Task: estimate the r2SCAN result for LaNi2Ir3 in P6/mmm.
Answer: phonon-limited resistivity at room temperature along the most conductive direction (r2SCAN) 23.63 uOhm cm, ratio of the largest to the smallest principal resistivity calculated with r2SCAN 1.11, r2SCAN electron-phonon resistivity at 77 K in the Ziman approximation 4.44 uOhm cm, phonon-limited temperature coefficient of resistivity α (r2SCAN, 300 K) 0.353 % per K, electron transport lifetime τ$_{tr}$ at room temperature (Drude model, r2SCAN) 8.8 fs and intraband plasma energy at the r2SCAN level 4.78 eV

Q: What does r2SCAN give for γ-MoC in P-6m2?
A: The phonon-limited resistivity at room temperature along the most conductive direction (r2SCAN) is 7.80 uOhm cm, the ratio of the largest to the smallest principal resistivity calculated with r2SCAN is 1.30, the r2SCAN electron-phonon resistivity at 77 K in the Ziman approximation is 0.33 uOhm cm, the phonon-limited temperature coefficient of resistivity α (r2SCAN, 300 K) is 0.542 % per K, the electron transport lifetime τ$_{tr}$ at room temperature (Drude model, r2SCAN) is 33.3 fs and the intraband plasma energy at the r2SCAN level is 4.17 eV.